Simulation summary

According to DD-PBE0 on HSE06 geometries, an Au-for-Hf substitution in ordered Hf0.5Zr0.5O2 (Pc, No. 7) (polar orthorhombic phase, Hf and Zr in alternate (001) planes, charge -2, spin 1/2, about C1 symmetry, nucleus: Zr with 7 O at 2.05 to 2.23 Å, 3.44 Å from the atom with the most spin) (remark: not checked against measurements) has a ⁹¹Zr quadrupole coupling constant C_Q of -21.2 MHz.
According to PBEsol on HSE06 geometries, a W-for-Zr substitution in baddeleyite (ZrO2) (charge 0, spin 1, about C1 symmetry, nucleus: Zr with 7 O at 2.06 to 2.26 Å, 3.45 Å from the atom with the most spin) (remark: not checked against measurements) has a ⁹¹Zr quadrupole coupling constant C_Q of -22.7 MHz.